According to HSE06 hybrid DFT, the Li(Ga)–P(N) complex in α-gallium nitride (charge +1, spin 1/2, about C1 symmetry, nucleus: P with 1 N at 1.75 Å, 1 Li at 2.28 Å and 2 Ga at 2.32 to 2.33 Å, part of the defect and with the most spin) (remark: this charge is never the stable one; the isotropic part lacks core polarization) has a smallest-magnitude principal value of the ³¹P hyperfine tensor of 109 MHz, an intermediate-magnitude principal value of the ³¹P hyperfine tensor of 111 MHz and a ³¹P A-tensor principal component of greatest magnitude of 678 MHz. At the HSE06 hybrid DFT level, the Se(P)–v(In) complex in zinc-blende indium phosphide (charge -1, spin 1/2, about Cs symmetry, nucleus: P with 4 In at 2.56 to 2.58 Å, 4.06 Å from the atom with the most spin, mean of 2 alike) (remark: the isotropic part lacks core polarization) shows a smallest-magnitude principal value of the ³¹P hyperfine tensor of 17.0 MHz, an intermediate-magnitude principal value of the ³¹P hyperfine tensor of 17.7 MHz and a ³¹P A-tensor principal component of greatest magnitude of 64.4 MHz. According to HSE06 hybrid DFT, Hf on Ga's site in zinc-blende GaP (space group F-43m) (charge -1, spin 1, about C3v symmetry, nucleus: P with 3 Ga at 2.34 Å and 1 Hf at 2.48 Å, 2.48 Å from the atom with the most spin, mean of 3 alike) (remark: the isotropic part lacks core polarization) has a smallest-magnitude principal value of the ³¹P hyperfine tensor of -48.0 MHz, an intermediate-magnitude principal value of the ³¹P hyperfine tensor of -48.9 MHz and a ³¹P A-tensor principal component of greatest magnitude of -50.4 MHz.